Computed values

Calculations on CsLiSe [P4/nmm] with GGA-PBEsol yield a bulk modulus of 21 GPa. With HSE, we obtain for Zr₄SeS [C2/m] an atomic volume of 20.9 Å³/atom. With HISS, we obtain for CoPdSi₂ [Pmc2₁] (on the lattice of IrPdSi2) a N(E) within ~0.2 eV of E_F of 0.114 states/eV per atom. Calculations on ZrTi₃Si₄ [Pm] with HSEsol yield an atomic volume of 15.0 Å³/atom. Calculations on Ge3C [P3m1] (-2.4% biaxial strain in the (10-10) plane, other dimensions held) with r²SCAN (remark: doubtful) yield a product of resistivity and electron mean free path, averaged over directions of 47.10 10⁻¹⁶ Ω m². Calculations on La₂TlO₄F [C2/m] with HSE yield a calculated lowest direct bandgap of 3.119 eV. Calculations on Sc₃VP₄ [P3m1] with HSE yield a C33 of 232.6 GPa, a C44 of 99.10 GPa, a polycrystalline Poisson's ratio ν (Hill average) of 0.219, a longitudinal sound speed in the polycrystalline material of 7.746 km/s, a polycrystalline shear wave velocity of 4.645 km/s and a Debye temperature from elastic wave velocities of 591.0 K. Calculations on Sr₂SnI₆ [C2/m] (-1.5% biaxial strain in the (001) plane) with rVV10 yield an atomic volume of 43.3 Å³/atom.